bare molybdenum(110), reaction BuPO3H2 → C4H10O3P* + H* (by C-H scission; BuPO3H2 = butylphosphonic acid), in-plane cell area 1.12 nm²
functional: optB88-vdW//r2SCAN+rVV10
remark: not checked against measurements
reaction energy from the separated reactants to the adsorbed products, with the surface annealed: -2.16 eV

otherwise H-passivated Si(001)-2×1 surface, reaction SiH2* → Si* + H2(g) (elimination from an adsorbed fragment; the group's H leaves with one of its own H atoms) bridging the two atoms of one dimer (Si and Si), in-plane supercell area 2.36 nm²
functional: RPBE//r2SCAN+rVV10
remark: not checked against measurements
ΔE to the non-interacting products (reaction energy): 1.39 eV
E$_{rxn}$, adsorbed final state, no desorption: 1.41 eV
desorption energy of the gaseous product: -0.02 eV

*CH$_3$NCH$_2$ + *O → *CH$_3$NCH + *OH on Ru(0001)
functional: rev-vdW-DF2
remark: not checked against measurements
reaction energy with each species adsorbed separately: 0.22 eV

Cl loss from Ta(CH$_3$)$_2$Cl$_2$* to give Ta(CH$_3$)$_2$Cl* and Cl* on the N-terminated (10$\bar{1}$1) facet of epsilon-TaN
functional: optB88-vdW//rev-vdW-DF2
remark: this method puts whole depositions too far uphill
reaction energy with each species adsorbed separately: -0.80 eV

the reaction C2H6* → C2H5* + H* on Al-terminated γ-TiAl(110)
functional: RPBE//rev-vdW-DF2
remark: not checked against measurements
reaction energy with each species adsorbed separately: 0.43 eV

the reaction Al(CH3CH(CH2)CH3)(CH2CHCH2)* → Al(CH2CHCH2)* + CH3CH(CH2)CH3* on Al/Ir-terminated IrAl(110)
functional: RPBE//rev-vdW-DF2
remark: this method puts whole depositions too far uphill
reaction energy with each species adsorbed separately: 0.51 eV

surface reaction CHNH$_2$_ads → CHNH_ads + H_ads on tetragonal MoSi$_2$(110) terminated by both Mo and Si atoms
functional: optB88-vdW//rev-vdW-DF2
remark: not checked against measurements
reaction energy with each species adsorbed separately: -0.65 eV

reaction Pt(acac)* → Pt(CH3C(O)CHC(CH2)O)* + H* on Pt(111), acac: acetylacetonate
functional: r2SCAN+rVV10//rev-vdW-DF2
remark: this method puts whole depositions too far uphill
reaction energy with each species adsorbed separately: -0.56 eV

cleavage of adsorbed CH$_2$N into adsorbed HCN and one H adatom on the Si-terminated (021) face of TiSi$_2$ in the C49 structure (lattice constants ordered a < c < b)
functional: optB88-vdW//rev-vdW-DF2
remark: not checked against measurements
reaction energy with each species adsorbed separately: 0.21 eV

MoO(HCl)(NH)Cl$_2$* dissociation to MoO(NH)Cl$_2$* + HCl* on β-Mo$_2$N(001) (Mo/N termination)
functional: r2SCAN+rVV10//rev-vdW-DF2
remark: this method puts whole depositions too far uphill
reaction energy with each species adsorbed separately: -0.06 eV

bare W(110), reaction HfCp(NMe2)3 → C11H22HfN3* + H* (by C-H scission; HfCp(NMe2)3 = (cyclopentadienyl)tris(dimethylamido)hafnium) at a full inhibitor layer of methanesulfonic acid (bound by MeSO3H → CH3SO3* + ½ H2; 6.1 per nm²), 1.48 nm² cell
functional: r2SCAN+rVV10
remark: not checked against measurements; a product has no bond to the surface, and might desorb; includes a rearrangement of the surface; the inhibitors move aside, over an unknown barrier
reaction energy with the products still adsorbed, referenced to the separated reactants: -0.05 eV

cleavage of iodine from surface-bound CH$_3$I, with CH$_3$ and I both staying adsorbed, on Al$_3$Ta(110) terminated by aluminum
functional: r2SCAN+rVV10//rev-vdW-DF2
remark: not checked against measurements
reaction energy with each species adsorbed separately: -1.65 eV

a-Si$_2$N$_2$O surface with 1.7 NH$_2$ nm⁻², 3.4 OH nm⁻² and 3.4 NH nm⁻², reaction O-H* + HfCp(NMe2)3 → O-Hf(C5H5)(NMe2)2* + HNMe2 (HfCp(NMe2)3 = (cyclopentadienyl)tris(dimethylamido)hafnium), in-plane cell area 1.18 nm²
functional: rev-vdW-DF2//r2SCAN+rVV10
remark: not checked against measurements; its edge-sharing tetrahedra may be unusually reactive; one patch of a glass that a learned potential made; the slab has a lower form
reaction energy with the products still adsorbed, referenced to the separated reactants: -1.66 eV
net reaction energy with reactants and products at infinite separation: -1.39 eV
desorption energy of the gaseous by-product: 0.27 eV

the reaction RuH(PF3)2* → Ru(PF3)2* + H* on Al-terminated RuAl(100)
functional: optB88-vdW//rev-vdW-DF2
remark: this method puts whole depositions too far uphill
reaction energy with each species adsorbed separately: 0.27 eV

chlorine transfer from cyclo[CH(SiCl$_3$)CHCHCHCH]* to the Sc/Si-terminated ScSi(010) surface (forming cyclo[CH(SiCl$_2$)CHCHCHCH]* + Cl*, axes c < a < b)
functional: optB88-vdW//rev-vdW-DF2
remark: not checked against measurements; the program warned about an electronic state
reaction energy with each species adsorbed separately: -2.45 eV

amorphous SiO$_2$ with 4.1 OH/nm², reaction Ru(PhEt)(Et-chd) → Ru(PhEt)* + Et-chd (with further changes of bonds; Ru(PhEt)(Et-chd) = (1-ethyl-1,4-cyclohexadiene)(ethylbenzene)ruthenium), in-plane cell area 1.45 nm²
functional: ωB97M-V//r2SCAN+rVV10
remark: not checked against measurements; one patch of a glass that a learned potential made; other bonds change too; the slab has a lower form
net reaction energy with reactants and products at infinite separation: 0.62 eV

elementary step CH$_3$CH(OH)CH$_2$NCH$_2$* → CH$_3$CH(O)CH$_2$NCH$_2$* + H* on the Ni-terminated (100) surface of δ-Ni$_2$Si (axes b < a < c)
functional: rev-vdW-DF2
remark: not checked against measurements
reaction energy with each species adsorbed separately: -0.44 eV

bare copper(111), reaction Mo(NMe2)4 → Mo(NMe2)3* + NMe2* (Mo(NMe2)4 = tetrakis(dimethylamido)molybdenum), in-plane cell area 0.88 nm²
functional: rev-vdW-DF2//r2SCAN+rVV10
remark: not checked against measurements
reaction energy from the separated reactants to the adsorbed products, with the surface annealed: -1.32 eV

(0001)-oriented β-Si$_3$N$_4$ covered by NH$_2$ and NH species at respective areal densities of 6.0 and 6.0 per nm², etch step (*N)2(*NH)SiCl + H2O(g) → (*N)2SiCl(OH)···*NH2 (H2O adding across the Si-N back bond (to *NH)), A$_{cell}$ = 1.50 nm²
functional: r2SCAN+rVV10
remark: not checked against measurements; other bonds change too; the product isn't quite the equation's
E$_{rxn}$ (product minus isolated reactants): -1.12 eV

the reaction Al(CH3)2* + NiCl2* → Al(CH3)2Cl* + NiCl* on Al/Ni-terminated NiAl(110)
functional: RPBE//rev-vdW-DF2
remark: this method puts whole depositions too far uphill
reaction energy with each species adsorbed separately: 0.00 eV

borophosphosilicate glass with a 3:2:14 molar ratio of boron to phosphorus to silicon (model composition Si$_{28}$B$_6$P$_4$O$_{75}$), reaction B-O + NH3 → B-NH2 + H-O of one molecule with one B-O bond, avg. over 3 typical bond sites
functional: rev-vdW-DF2 on r2SCAN+rVV10 geometries
remark: the same calculation in r2SCAN+rVV10 missed its lab check on reaction energies; the glass is a bond-switching model
Δ$_r$E relative to the infinitely separated molecule and glass, negative if exoergic: 0.20 eV

amorphous TiO$_2$ with 4.1 OH/nm², reaction O-H* + Ru(dmbd)(CO)3 → O-Ru(CO)3(dmbd·H)* (Ru(dmbd)(CO)3 = tricarbonyl(2,3-dimethylbutadiene)ruthenium), in-plane cell area 1.46 nm²
functional: rev-vdW-DF2//r2SCAN+rVV10
remark: not checked against measurements; one patch of a glass that a learned potential made
reaction energy with the products still adsorbed, referenced to the separated reactants: -0.48 eV

decomposition of adsorbed CCCCC to adsorbed CCC and adsorbed C2 on the Rh(211) surface
functional: optB88-vdW//rev-vdW-DF2
remark: not checked against measurements
reaction energy with each species adsorbed separately: -0.69 eV

CH$_3$NH$_2$* dissociation to CH$_2$NH$_2$* + H* on Si-terminated RhSi(011), a MnP-type structure indexed with b < a < c
functional: r2SCAN+rVV10//rev-vdW-DF2
remark: not checked against measurements
reaction energy with each species adsorbed separately: 0.53 eV